Simulation summary

According to HSE06 with spin–orbit coupling, NaP15 [P-1] has a thermopower S (undoped, T = 900 K) of -533 μV/K.

At the r2SCAN+U+rVV10 level, CaFeCl<sub>6</sub> [C2/c] shows a net spin moment of 0.00 Bohr magnetons per atom.

At the r2SCAN level, the 193Ir Mössbauer spectrum of TiIr<sub>4</sub>Al<sub>3</sub> [I4/mmm] shows an electric quadrupole splitting at the iridium nucleus of 1.80 mm/s, an electric field gradient V<sub>zz</sub> at Ir of 11.6 ×10²¹ V/m² and an asymmetry parameter of the electric field gradient at Ir of 0.19.

According to r2SCAN+rVV10, La<sub>3</sub>PtSb [Pnma] has an electric field gradient V<sub>zz</sub> at Pt of -20.8 ×10²¹ V/m² and an asymmetry parameter of the electric field gradient at Pt of 0.51.

According to r2SCAN+rVV10 with HSE06 band edges, eulytine-type bismuth germanate (100) grown on matlockite-type barium hydride bromide (001) (remark: this method missed its lab check) has a conduction band offset (Bi<sub>4</sub>Ge<sub>3</sub>O<sub>12</sub> relative to BaHBr) of -1.00 eV.

According to r2SCAN, KCu<sub>2</sub>(SO<sub>4</sub>)<sub>2</sub>(OH)<sub>2</sub> [C2/m] has a net spin moment of 0.06 Bohr magnetons per atom.

According to r2SCAN+rVV10, silver(100)/1L-MoSe<sub>2</sub> has a vacuum-level shift ΔE<sub>vac</sub> upon sheet adsorption of 0.082 eV.

According to r2SCAN, Sr<sub>7</sub>CaMn<sub>5</sub>Ti<sub>3</sub>O<sub>24</sub> [Cm] has a T<sub>ord</sub> (mean field) of 185 K and a Weiss temperature of -258 K.

At the r2SCAN with spin–orbit coupling level, Ni<sub>5</sub>Rh<sub>2</sub>Pt<sub>2</sub> [C2/m] shows a Rh orbital moment for magnetization along [1 0 0.56] of 0.044 Bohr magnetons, a Pt orbital moment for magnetization along [1 0 0.56] of 0.114 Bohr magnetons, a μ<sub>orb</sub> of Rh (spins ∥ b) of 0.065 Bohr magnetons and a μ<sub>orb</sub> of Pt (spins ∥ b) of 0.112 Bohr magnetons.

According to r2SCAN, the 193Ir Mössbauer spectrum of Sc2IrPt [P4/mmm] has an electric quadrupole splitting at the iridium nucleus of -1.58 mm/s, an electric field gradient V<sub>zz</sub> at Ir of -10.2 ×10²¹ V/m² and an asymmetry parameter of the electric field gradient at Ir of 0.00.

At the r2SCAN with HSE06 band edges level, W on Y's site in orthorhombic Y2W3O12 [Pbcn] (in the growth that favours it most) (remark: further charges may be stable) shows a defect formation energy E^f for a mid-gap Fermi level of 1.58 eV.

According to r2SCAN with spin–orbit coupling, Fe2Co3 [C2/m] has an orbital magnetic moment of iron with spins along [203] of 0.053 Bohr magnetons and a μ<sub>orb</sub> of Fe (spins ∥ b) of 0.053 Bohr magnetons.